* (10-10)-oriented InCuLu surface [P-62m, No. 189], t_film = 18.9 Å: r²SCAN work function 3.60 eV
* Mg3Pd2Ag3 [P-62m], (10-10) surface, 6.3 Å film: r2SCAN+SOC work function 4.02 eV
* (10-10)-oriented In₂AuPd surface [P-3m1, No. 164], t_film = 10.9 Å: r²SCAN work function 3.98 eV
* (11-20)-oriented WC-type hafnium monosulfide surface, t_film = 11.7 Å: GGA-PBEsol work function 3.72 eV
* Ti2PdCu2 [P4/nmm], (110) surface, 9.0 Å film: HSE work function 4.47 eV
* VTe₄, 2D slab: LDA work function 5.21 eV
* DyVO4 [I41/a], (001) surface, 8.3 Å film: GGA-PBEsol work function 5.77 eV
* (010)-oriented NiSr₂Ge₂ surface [C2/m, No. 12], t_film = 8.6 Å: r²SCAN work function 3.10 eV
* (010)-oriented SnAg₂Pd₃ surface [Cmmm, No. 65], t_film = 12.3 Å: HSE work function 4.28 eV
* (11-20)-oriented ZrLiSe₂ surface [P-3m1, No. 164], t_film = 11.0 Å: r²SCAN work function 4.27 eV
* (110)-oriented ZnMg₂Ba₃ surface [P4/mmm, No. 123], t_film = 11.6 Å: GGA-PBEsol work function 2.51 eV
* Sc₂Y₂La, (101)-cut slab, roughly 12 angstroms thick, using the ordered phase's crystallographic axes, outermost scandium atoms replaced by hafnium: BEEF-vdW work function 3.19 eV
* (110)-oriented MoW₅ surface [P4/mmm, No. 123], t_film = 6.7 Å: r2SCAN+SOC work function 4.89 eV
* V₃S₂ [I4/mmm, No. 139], 2D slab, 1 monolayer: r2SCAN+rVV10 work function 4.42 eV
* (100)-oriented NbRhO₄ surface [I4₁md, No. 109], t_film = 10.1 Å: WC work function 6.17 eV
* (010)-oriented Ga₂Ca₃Ge₂ surface [Immm, No. 71], t_film = 6.7 Å: LDA work function 3.47 eV
* holmium dodecaboride (HoB₁₂) [Fm-3m, No. 225], (001) slab, t_film = 7.4 Å: GGA-PBEsol work function 5.19 eV; vs experimental value: HoB12 (phase not stated): work function = 4.43 eV (compact sample, effective value at 1900 K, thermionic emission)
* (111)-oriented Ga₆NiLa₂ surface [Fm-3m, No. 225], t_film = 5.1 Å: r²SCAN work function 2.94 eV
* (110)-oriented Ga₄Au₂Sr₃ surface [C2/m, No. 12], t_film = 8.3 Å: HSE work function 2.90 eV
* (110)-oriented LaN₂ surface [Fm-3m, No. 225], t_film = 8.1 Å: r²SCAN (remark: doubtful: the cells may differ in a second way, such as a distortion that only some of them made, so their differences needn't come from the stated change) work function 1.78 eV
* (010)-oriented PdPtSi₂ surface [P2₁/m, No. 11], t_film = 5.3 Å: GGA-PBEsol work function 4.78 eV
* (100)-oriented BiRhSr surface [P2₁/m, No. 11], t_film = 10.9 Å: r²SCAN work function 3.07 eV
* MgAg2Cu [I-4m2], (100) surface, 7.9 Å film: v2-sregTM work function 4.04 eV
* (100)-oriented Ga₃IrLa surface [I4mm, No. 107], t_film = 8.6 Å: SCAN+rVV10 work function 4.06 eV